Calculated properties

With r2SCAN+rVV10, we obtain for Cr3C(010) [Pnma] deposited on AlAs(110) [F-43m] (remark: this method failed a lab check: work of separation) an ideal work of separation of 3.26 J m-2.
Calculations on RbDyS2(10-14) [R-3m] deposited on KNO3(11-20) [R3m] with r2SCAN+rVV10 yield an ideal work of separation of 0.414 J m-2, a shortest film–substrate distance of 2.42 Å and an interface dipole barrier of 0.531 eV.
Calculations on PrB6(111) [Pm-3m] deposited on GaPO4(0001) [P3121] with r2SCAN+rVV10 yield a shortest film–substrate distance of 1.56 Å and an interface dipole barrier of -0.928 eV.
With r2SCAN+rVV10, we obtain for MoO3(100) [Pnma] deposited on Sr3P4(010) [Fdd2] an ideal work of separation of 1.13 J m-2, a shortest film–substrate distance of 2.40 Å and an interface dipole barrier of 3.61 eV.
Calculations on Sn(110) [I41/amd] deposited on PtSn(10-10) [P63/mmc] with r2SCAN+rVV10 yield an ideal work of separation of 1.45 J m-2, a shortest film–substrate distance of 2.76 Å and a Φ(Sn) − Φ(PtSn) of 0.0433 eV.
With r2SCAN+rVV10, we obtain for LiZnP(110) [F-43m] deposited on GaN(110) [F-43m] an ideal work of separation of 1.01 J m-2, a shortest film–substrate distance of 1.96 Å and an interface dipole barrier of -0.210 eV.
With HSE06 with r2SCAN's spin-orbit shift, we obtain for a MoSTe/MoTeSe van der Waals heterostructure a calculated band gap of MoTeSe of 1.59 eV and a calculated band gap of MoSTe of 1.49 eV.
With r2SCAN+rVV10 with HSE06 band edges, we obtain for a Cd(0001) [P63/mmc]/SrCaGe(100) [Pnma] stack (remark: this method failed a lab check: a barrier's change between two metals on one substrate) an electron injection barrier of 0.331 eV and a hole injection barrier of 0.525 eV.